Simulation summary

am-SiO2 with a surface OH concentration of 4.1 per nm², surface O atom (bonded to Si, and to Sn of the adsorbate; 0.4 Å below the adsorbate-free surface's top heavy atom; one of 3 alike) beside the adsorbed product of the step O-H* + (O)2Sn(NMe2)2* → (O)3Sn(NMe2)* + HNMe2 (earlier: Sn(NMe2)4 binds at O-H and loses NMe2 as HNMe2, then the grafted group loses NMe2 as HNMe2 to another O-H), coverage 0.69 per nm²
functional: r2SCAN ΔSCF on r2SCAN+rVV10 geometries
remark: its lab check passed, but had no case like this; one small patch, and a learned potential made the glass; the surface is metastable, as it has a lower form; the product may have lower forms
O 1s XPS peak position on a binding-energy scale zeroed at the adsorbate-free surface's vacuum level and calibrated with one measured line: 537.40 eV
oxygen 1s core-electron binding energy shift (ΔCEBE) from the same level in the substrate: -0.81 eV
ΔBE_initial(O 1s) vs. substrate peak: -0.28 eV
final-state term of ΔEB(O 1s) relative to the substrate peak: -0.53 eV